1. Si(001)-(2×1):H surface, apart from the reacting sites, reaction SiHCl(g) → SiHCl* (addition to dangling bonds; the Si atom bridges the two sites) at the two atoms of one dimer (bare Ge and bare Ge), surface supercell of 2.36 nm²: transition-state theory on RPBE//r2SCAN+rVV10 (remark: r2SCAN+rVV10 missed its lab check on barriers; a barrierless path may exist) log10(k/s⁻¹) from the adsorbed state at 400 °C 11.5, log10(k/s⁻¹) from the adsorbed state at 600 °C 11.7, log10(k/s⁻¹) from the adsorbed state at 800 °C 11.9, log10(k/s⁻¹) from the adsorbed state at 1000 °C 12.0
2. silanol-terminated SiO$_2$(101) in the α-cristobalite structure, α$_{OH}$ = 4.9 OH/nm² (single silanols only), reaction O-SiMe3* + SiH2Cl2 → O-SiH2Cl* + SiMe3Cl (inhibitor's displacement; following O-H* + SiMe3(NMe2) → O-SiMe3* + HNMe2; the grafted Si is bonded to one O of the surface), surface supercell of 1.63 nm²: transition-state theory on HSE06-D3(BJ)//r2SCAN+rVV10 (remark: not checked against measurements) log10(k/s⁻¹) from the adsorbed state at 300 °C -9.7, log10(k/s⁻¹) from the adsorbed state at 400 °C -6.7
3. Si(001)-(2×1):H surface, apart from the reacting sites, reaction SiH3* + H* → SiH2* + H2(g) (elimination from an adsorbed fragment; the group's H leaves with the other site's H) at the two atoms of one dimer (Si-SiH3 and Si-H), surface supercell of 2.36 nm²: transition-state theory on HSE06-D3(BJ)//r2SCAN+rVV10 (remark: not checked against measurements) log10 of the rate constant in s⁻¹ at 400 °C -5.5, log10 of the rate constant in s⁻¹ at 600 °C -0.9, log10 of the rate constant in s⁻¹ at 800 °C 2.1, log10 of the rate constant in s⁻¹ at 1000 °C 4.1
4. stepped 4H-SiC(0001) surface with bilayer steps, H-terminated except at the reaction site, reaction C2H5* → H* + C2H4(g) (β-hydride elimination; the group's β H atom goes to the C atom that bore the alkyl) at two neighbouring atoms of a step's edge (C-C2H5 and C-H), surface supercell of 2.62 nm²: transition-state theory on rev-vdW-DF2//r2SCAN+rVV10 (remark: not checked against measurements; a lower path may exist) log10 of the rate constant in s⁻¹ at 1100 °C 2.9, log10 of the rate constant in s⁻¹ at 1350 °C 4.7, log10 of the rate constant in s⁻¹ at 1600 °C 6.1
5. β-Si$_3$N$_4$(10-10) with mixed NH$_2$ (4.5 per nm²) and NH (4.5 per nm²) termination, reaction N-H* + HfCl4 → N-HfCl3* + HCl (first ligand exchange), surface supercell of 1.32 nm²: transition-state theory on r2SCAN+rVV10 (remark: this method missed its lab check on barriers; the products lie above the transition state) log10(k/s⁻¹) from the adsorbed state at 100 °C 5.4, log10(k/s⁻¹) from the adsorbed state at 200 °C 6.9, log10(k/s⁻¹) from the adsorbed state at 300 °C 7.9, log10(k/s⁻¹) from the adsorbed state at 400 °C 8.5
6. hydroxylated monoclinic ZrO$_2$(001) with 7.5 bridging OH/nm², reaction O-H* + AlEt3 → O-AlEt2* + C2H6 (first ligand exchange), surface supercell of 1.07 nm²: transition-state theory on r2SCAN+rVV10 (remark: this method missed its lab check on barriers) log10(k/s⁻¹) from the adsorbed state at 100 °C 9.7, log10(k/s⁻¹) from the adsorbed state at 200 °C 10.2, log10(k/s⁻¹) from the adsorbed state at 300 °C 10.6, log10(k/s⁻¹) from the adsorbed state at 400 °C 10.9
7. hydroxylated monoclinic-phase HfO$_2$ (-111), OH site density 2.3 per nm² terminal plus 2.3 per nm² bridging, reaction O-H* + ZnEt2 → O-ZnEt* + C2H6 (first ligand exchange), surface supercell of 1.31 nm²: transition-state theory on r2SCAN+rVV10 (remark: this method missed its lab check on barriers; a higher saddle may lie on the way) log10(k/s⁻¹) from the adsorbed state at 100 °C 0.6, log10(k/s⁻¹) from the adsorbed state at 200 °C 3.3, log10(k/s⁻¹) from the adsorbed state at 300 °C 5.0, log10(k/s⁻¹) from the adsorbed state at 400 °C 6.2
8. fluorinated wurtzite ZnO(10-10), with 11.9 F per nm², ligand transfer F* + AlH(CH3)2 → H* + AlF(CH3)2, which hands H to a top Zn atom (originally bonded to 4 F and 1 O), 1.34 nm² cell: transition-state theory on HSE06-D3(BJ)//r2SCAN+rVV10 (remark: r2SCAN+rVV10 missed its lab check on barriers; a lower path may exist; the products lie above the transition state; the surface is metastable, as it has a lower form) log10(k/s⁻¹) from the adsorbed state at 150 °C 7.0, log10(k/s⁻¹) from the adsorbed state at 250 °C 8.2, log10(k/s⁻¹) from the adsorbed state at 350 °C 9.1